* Ag2MnGaS4 [I-4]: r²SCAN + spin-orbit coupling m_orb(Mn) for M ∥ c -0.002 μ_B, orbital magnetic moment of manganese with spins along [110] -0.003 μ_B, orbital magnetic moment of sulfur with spins along [110] -0.003 μ_B
* MnCo5Zn2 [I4/mmm]: r²SCAN + spin-orbit coupling m_orb(Mn) for M ∥ c 0.015 μ_B, local orbital moment on Mn for spin quantisation along the a axis 0.014 μ_B